{"compound": "amorphous Si:H (36 at.% H, 1.818 g/cm3)", "method": "r2SCAN+rVV10", "remark": "a learned potential made the glass", "elastic modulus [GPa]": 57.4, "average coordination number": 3.99, "average nearest-neighbor bond length [angstrom]": 2.353, "formation energy [eV atom⁻¹]": 0.173, "calculated pressure [GPa]": 0.090}
{"compound": "amorphous yttrium silicon oxide (Y0.59Si0.41O1.705)", "method": "r2SCAN", "remark": "a learned potential made the glass", "static relative permittivity ε_r": 12.7}
{"compound": "amorphous La46Hf31Al23 oxide", "method": "r2SCAN with HSE06's shift", "remark": "a learned potential made the glass", "calculated Tauc band gap [eV]": 5.60, "n (λ = 633 nm)": 1.981}
{"compound": "amorphous Co-Si-B (13 at.% Si and 12 at.% B, balance Co)", "method": "r2SCAN", "remark": "a learned potential made the glass", "density ρ [g/cm3]": 7.950, "average coordination number": 12.1, "average nearest-neighbor bond length [angstrom]": 2.440, "formation energy [eV atom⁻¹]": -0.0471}